CSi3 (No. 156), V_{Si}⁰ (site 1 of 9), 36-atom cell
functional: r²SCAN+rVV10
density of states within about 0.4 eV of the Fermi level: 0.142 states/eV per atom

C2NTa6 (No. 149)
functional: DFT-r2SCAN
volume: 14 Å³ per atom

CoPdTe4 (No. 10), V_{Pd}⁰, 24-atom cell, from the pure elements
functional: RPBE
remark: doubtful: it includes the strain energy of another functional's geometry
defect formation energy: 1.1 eV

HfTiC (R3m), (11-20) surface, 7.9 Å film
functional: DFT-PBEsol
work function: 3.2 eV

(010)-oriented ordered Ge0.5Sn0.5O2 surface (No. 65), 13.1 Å film
functional: DFT-PBE
ionization potential: 7.4 eV

ZrTaC2 (R-3m), neutral Zr vacancy, 28-atom cell
functional: DFT-r2SCAN
mean outward shift of the defect site's first shell of neighbours: 0.064 Å
largest shift of a host atom: 0.088 Å

(10-10)-oriented N3Ti2Zr surface (No. 164), 8.0 Å film
functional: DFT-PBE
density of states within about 0.2 eV of the Fermi level: 0.542 states/eV per atom

iridium (Ir), (001) surface slab, about 10 Å thick
functional: vdW-DF
density of states within about 0.2 eV of the Fermi level: 1.031 states/eV per atom

ordered Si0.5Ge0.5 (No. 38)
functional: DFT-r2SCAN
calculated band gap: 0.7 eV
expt.: Si0.5Ge0.5 (alloy, amorphous): optical gap = 1.45 eV (film, hydrogenated a-Si,Ge:H, about 50 at.% Ge, glow discharge, Tauc plot)

Fe4S2SeTe, 2D sheet
functional: DFT-PBEsol
remark: doubtful
calculated band gap: 0.0 eV

AlMg5Sb6Sr3 (No. 157), middle pair
functional: MACE-MPA-0+D3(BJ) (machine-learned potential)
interaction energy of the pair (negative for attraction): 0.353 eV

lithium cyanamide (Li2CN2) (No. 139), S_{N}, 1 in 18
functional: DFT-r2SCAN
remark: doubtful: the moment doesn't fit the electron count, so bands are partly filled on this k-mesh
net spin moment of the cell: 0.883 μB
largest spin moment on one atom: 0.273 μB